{"compound": "(11-20)-oriented La2BiS surface", "space_group": "R-3m", "system": "10.9 Å thick film", "method": "r2SCAN+SOC", "remark": "doubtful: it includes the strain energy of another functional's geometry", "γ_surf [J/m²]": 0.88}
{"compound": "(110)-oriented ordered MgS0.5Se0.5 surface", "space_group": "I-42d", "system": "12.3 Å thick film", "method": "PBEsol+D3(BJ)", "γ_surf [J/m²]": 0.79}
{"compound": "(11-20)-oriented Al5PAsSb3 surface", "space_group": "R3m", "system": "8.4 Å thick film", "method": "TPSS", "remark": "doubtful: it includes the strain energy of another functional's geometry", "γ_surf [J/m²]": 0.52}
{"compound": "(101)-oriented Co2CuAl3 surface", "space_group": "P4/mmm", "system": "13.4 Å thick film", "method": "BLYP", "remark": "doubtful: it includes the strain energy of another functional's geometry", "γ_surf [J/m²]": 1.54}
{"compound": "(11-20)-oriented Pt2Ni3Sn4 surface", "space_group": "P3m1", "system": "6.2 Å thick film", "method": "HSE06", "remark": "doubtful: it includes the strain energy of another functional's geometry", "γ_surf [J/m²]": 1.18}
{"compound": "(110)-oriented TiNb2Mn3 surface", "space_group": "P4/mmm", "system": "8.5 Å thick film", "method": "PET-OMat-S (machine-learned potential)", "γ_surf [J/m²]": 2.37}
{"compound": "(110)-oriented CaBi surface", "space_group": "P4/mmm", "system": "13.1 Å thick film", "method": "WC", "remark": "doubtful: it includes the strain energy of another functional's geometry", "γ_surf [J/m²]": 0.52}
{"compound": "(110)-oriented VPt8 surface", "space_group": "I4/mmm", "system": "5.9 Å thick film", "method": "MEAM (force field)", "γ_surf [J/m²]": 2.39}
{"compound": "(010)-oriented W7Ag surface", "space_group": "Cmmm", "system": "6.6 Å thick film", "method": "vdW-DF3-opt1", "remark": "doubtful: it includes the strain energy of another functional's geometry", "γ_surf [J/m²]": 3.17}
{"compound": "(001)-oriented AgInBi surface", "space_group": "Immm", "system": "11.7 Å thick film", "method": "r²SCAN", "γ_surf [J/m²]": 0.61}
{"compound": "(11-20)-oriented Ru5Ni2 surface", "space_group": "R-3m", "system": "5.3 Å thick film", "method": "PBEsol", "γ_surf [J/m²]": 3.00}
{"compound": "(0001)-oriented Rh3Pt surface", "space_group": "P63/mmc", "system": "4.4 Å thick film", "method": "rev-vdW-DF2", "remark": "doubtful: it includes the strain energy of another functional's geometry", "γ_surf [J/m²]": 2.12}
{"compound": "(11-20)-oriented CuCrS2 surface", "space_group": "R3m", "system": "5.2 Å thick film", "method": "SevenNet-l3i5 (machine-learned potential)", "γ_surf [J/m²]": 0.52}
{"compound": "(100)-oriented LaAu2GaSi surface", "space_group": "P4/nmm", "system": "10.8 Å thick film", "method": "r2SCAN+D3(BJ)", "γ_surf [J/m²]": 1.46}
{"compound": "(11-20)-oriented SrFeO6I surface", "space_group": "P312", "system": "10.4 Å thick film", "method": "r²SCAN", "remark": "not the ground state; doubtful: two programs disagree under PBEsol", "γ_surf [J/m²]": 0.93}
{"compound": "ZnTe", "space_group": "F-43m", "system": "(110) surface, 4.3 Å film", "method": "r²SCAN", "γ_surf [J/m²]": 0.26, "lab value": "surface energy 0.56 J/m² ((110) face, fracture energy, fracture experiments)"}